Computed values

According to DFT (r2SCAN), hexagonal Ca<sub>5</sub>O<sub>12</sub>P<sub>3</sub> (P6<sub>3</sub>/m) has a crystallographic density D<sub>x</sub> of 3.04 g/cm^3, an energy relative to competing phases of 39 meV atom⁻¹, an E<sub>coh</sub> per atom of 5.81 eV atom⁻¹ and a D(E<sub>F</sub>) of 0.05 per eV per atom.

According to HSE06+D3, Cu2Se3 (Fdd2) has a crystallographic density D<sub>x</sub> of 6.24 g/cm^3 and an energy relative to competing phases of 140 meV atom⁻¹.